## Gd3VO7 [C2221]
DFT (r2SCAN) results
linear pressure coefficient of E_g: -0.3 meV/GPa
calculated dE_g/d ln V: 0.04 eV
calculated rate of change of the minimum vertical gap with the natural logarithm of volume: -0.81 eV
logarithmic volume derivative of the magnetic moment: 0.03
inverse volume compressibility: 144 GPa

## C4H7InO5 [Cmcm]
r2SCAN+rVV10 results
linear pressure coefficient of E_g: 76.7 meV/GPa
calculated dE_g/d ln V: -0.94 eV
calculated rate of change of the minimum vertical gap with the natural logarithm of volume: -0.93 eV
inverse volume compressibility: 12.3 GPa

## Rb4ZnSb2 [R-3m]
r2SCAN+rVV10 results
linear pressure coefficient of E_g: 158 meV/GPa
calculated dE_g/d ln V: -2.05 eV
calculated rate of change of the minimum vertical gap with the natural logarithm of volume: -2.38 eV
inverse volume compressibility: 13.0 GPa

## HgCd3S4 [Pmn21]
r2SCAN+rVV10 results
linear pressure coefficient of E_g: 33.4 meV/GPa
calculated dE_g/d ln V: -2.09 eV
calculated rate of change of the minimum vertical gap with the natural logarithm of volume: -2.09 eV
inverse volume compressibility: 62.6 GPa

## Ta4Co5As5 [I-4]
DFT (r2SCAN) results
linear pressure coefficient of E_g: 5.0 meV/GPa
calculated dE_g/d ln V: -0.88 eV
calculated rate of change of the minimum vertical gap with the natural logarithm of volume: -0.99 eV
inverse volume compressibility: 176 GPa

## CaMnGe2O7 [C2]
r2SCAN+U results
linear pressure coefficient of E_g: 56.2 meV/GPa
calculated dE_g/d ln V: -6.74 eV
calculated rate of change of the minimum vertical gap with the natural logarithm of volume: -6.18 eV
logarithmic volume derivative of the magnetic moment: 0.47
inverse volume compressibility: 120 GPa

## Sc2Ti2O5S2 [I4/mmm]
DFT (r2SCAN) results
linear pressure coefficient of E_g: -6.0 meV/GPa
calculated dE_g/d ln V: 0.93 eV
calculated rate of change of the minimum vertical gap with the natural logarithm of volume: 0.93 eV
inverse volume compressibility: 156 GPa

## CuCoCrF6 [P-31c]
r2SCAN+U results
linear pressure coefficient of E_g: -18.5 meV/GPa
calculated dE_g/d ln V: 1.22 eV
calculated rate of change of the minimum vertical gap with the natural logarithm of volume: 1.14 eV
logarithmic volume derivative of the magnetic moment: -0.05
inverse volume compressibility: 66.3 GPa

## SrInAlF6 [P312]
DFT (r2SCAN) results
linear pressure coefficient of E_g: -152 meV/GPa
calculated dE_g/d ln V: 3.44 eV
calculated rate of change of the minimum vertical gap with the natural logarithm of volume: 3.20 eV
inverse volume compressibility: 22.6 GPa

## Cs6Ho21S34Cl [C2/m]
r2SCAN+rVV10 results
remark: 4f levels left out
linear pressure coefficient of E_g: -70.9 meV/GPa
calculated dE_g/d ln V: 3.51 eV
calculated rate of change of the minimum vertical gap with the natural logarithm of volume: 3.61 eV
inverse volume compressibility: 49.5 GPa

## BaLaAuS3 [Pnma]
r2SCAN+rVV10 results
linear pressure coefficient of E_g: -8.3 meV/GPa
calculated dE_g/d ln V: 0.44 eV
calculated rate of change of the minimum vertical gap with the natural logarithm of volume: 0.44 eV
inverse volume compressibility: 52.7 GPa

## half-Heusler LiAlSi
DFT (r2SCAN) results
linear pressure coefficient of E_g: -23.6 meV/GPa
calculated dE_g/d ln V: 1.59 eV
calculated rate of change of the minimum vertical gap with the natural logarithm of volume: -0.01 eV
inverse volume compressibility: 67.3 GPa

## BaZn2F6 [P-31m]
DFT (r2SCAN) results
linear pressure coefficient of E_g: 31.8 meV/GPa
calculated dE_g/d ln V: -2.10 eV
calculated rate of change of the minimum vertical gap with the natural logarithm of volume: -2.35 eV
inverse volume compressibility: 65.9 GPa

## HfS2 [R-3m]
r2SCAN+rVV10 results
linear pressure coefficient of E_g: -187 meV/GPa
calculated dE_g/d ln V: 5.26 eV
inverse volume compressibility: 28.0 GPa
observed: HfS2 (P-3m1): bulk modulus 31.9 GPa

## Gd2WO6 [C2/c]
DFT (r2SCAN) results
linear pressure coefficient of E_g: -26.5 meV/GPa
calculated dE_g/d ln V: 3.24 eV
calculated rate of change of the minimum vertical gap with the natural logarithm of volume: 2.59 eV
logarithmic volume derivative of the magnetic moment: 0.02
inverse volume compressibility: 122 GPa

## Fe5Sn(PO4)6 [R3]
r2SCAN+U results
linear pressure coefficient of E_g: -12.4 meV/GPa
calculated dE_g/d ln V: 1.80 eV
calculated rate of change of the minimum vertical gap with the natural logarithm of volume: 1.77 eV
logarithmic volume derivative of the magnetic moment: 0.03
inverse volume compressibility: 146 GPa

## Ba3SnO4 [Pmn21]
DFT (r2SCAN) results
linear pressure coefficient of E_g: -55.8 meV/GPa
calculated dE_g/d ln V: 3.24 eV
calculated rate of change of the minimum vertical gap with the natural logarithm of volume: 1.14 eV
inverse volume compressibility: 58.1 GPa

## SeF [P1]
r2SCAN+rVV10 results
linear pressure coefficient of E_g: -134 meV/GPa
calculated dE_g/d ln V: 1.62 eV
calculated rate of change of the minimum vertical gap with the natural logarithm of volume: 1.83 eV
inverse volume compressibility: 12.1 GPa

## BaTeF6 [Fdd2]
DFT (r2SCAN) results
linear pressure coefficient of E_g: 8.6 meV/GPa
calculated dE_g/d ln V: -0.29 eV
calculated rate of change of the minimum vertical gap with the natural logarithm of volume: -0.03 eV
inverse volume compressibility: 33.9 GPa

## BaCaSe2 [R-3m]
r2SCAN+rVV10 results
linear pressure coefficient of E_g: -47.2 meV/GPa
calculated dE_g/d ln V: 2.18 eV
calculated rate of change of the minimum vertical gap with the natural logarithm of volume: 1.89 eV
inverse volume compressibility: 46.2 GPa

## Li7P3S11 [P-1]
DFT (r2SCAN) results
linear pressure coefficient of E_g: -56.9 meV/GPa
calculated dE_g/d ln V: 1.38 eV
calculated rate of change of the minimum vertical gap with the natural logarithm of volume: 1.34 eV
inverse volume compressibility: 24.3 GPa

## MnTaNbO6 [P21212]
r2SCAN+U results
linear pressure coefficient of E_g: -39.3 meV/GPa
calculated dE_g/d ln V: 5.84 eV
calculated rate of change of the minimum vertical gap with the natural logarithm of volume: 6.02 eV
logarithmic volume derivative of the magnetic moment: 0.12
inverse volume compressibility: 149 GPa

## C8H6BrIN2O3 [P-1]
r2SCAN+rVV10 results
linear pressure coefficient of E_g: -160 meV/GPa
calculated dE_g/d ln V: 2.07 eV
calculated rate of change of the minimum vertical gap with the natural logarithm of volume: 2.07 eV
inverse volume compressibility: 12.9 GPa

## Hg2CdSe2S [Cmc21]
r2SCAN+rVV10 results
linear pressure coefficient of E_g: 27.4 meV/GPa
calculated dE_g/d ln V: -1.53 eV
calculated rate of change of the minimum vertical gap with the natural logarithm of volume: -1.53 eV
inverse volume compressibility: 56.0 GPa

## Mn3(AsO4)2 [P21/c]
r2SCAN+U results
linear pressure coefficient of E_g: -17.1 meV/GPa
calculated dE_g/d ln V: 1.33 eV
calculated rate of change of the minimum vertical gap with the natural logarithm of volume: 1.51 eV
logarithmic volume derivative of the magnetic moment: 0.05
inverse volume compressibility: 77.9 GPa

## monoclinic SiAs
r2SCAN+rVV10 results
linear pressure coefficient of E_g: -199 meV/GPa
calculated dE_g/d ln V: 4.48 eV
calculated rate of change of the minimum vertical gap with the natural logarithm of volume: 4.87 eV
inverse volume compressibility: 22.5 GPa

## Ba2CuAgAs2 [P-6m2]
r2SCAN+rVV10 results
linear pressure coefficient of E_g: -8.3 meV/GPa
calculated dE_g/d ln V: 0.46 eV
calculated rate of change of the minimum vertical gap with the natural logarithm of volume: -3.59 eV
inverse volume compressibility: 55.2 GPa

## LiHoS2 [R-3m]
DFT (r2SCAN) results
remark: 4f levels left out
linear pressure coefficient of E_g: -82.2 meV/GPa
calculated dE_g/d ln V: 4.21 eV
calculated rate of change of the minimum vertical gap with the natural logarithm of volume: 2.48 eV
inverse volume compressibility: 51.2 GPa

## VP4O12 [P21]
r2SCAN+U results
linear pressure coefficient of E_g: -9.4 meV/GPa
calculated dE_g/d ln V: 0.23 eV
calculated rate of change of the minimum vertical gap with the natural logarithm of volume: 0.58 eV
logarithmic volume derivative of the magnetic moment: 0.21
inverse volume compressibility: 24.0 GPa

## CuSnSbO6 [P42nm]
DFT (r2SCAN) results
linear pressure coefficient of E_g: 26.1 meV/GPa
calculated dE_g/d ln V: -5.11 eV
calculated rate of change of the minimum vertical gap with the natural logarithm of volume: -5.22 eV
logarithmic volume derivative of the magnetic moment: -0.09
inverse volume compressibility: 196 GPa

## CH5NaO6P2 [P21/c]
r2SCAN+rVV10 results
linear pressure coefficient of E_g: 156 meV/GPa
calculated dE_g/d ln V: -4.15 eV
calculated rate of change of the minimum vertical gap with the natural logarithm of volume: -4.31 eV
inverse volume compressibility: 26.6 GPa

## C22H34CoN2O20Zn [P-1]
r2SCAN+U+rVV10 results
linear pressure coefficient of E_g: -74.9 meV/GPa
calculated dE_g/d ln V: 1.60 eV
calculated rate of change of the minimum vertical gap with the natural logarithm of volume: 1.41 eV
inverse volume compressibility: 21.3 GPa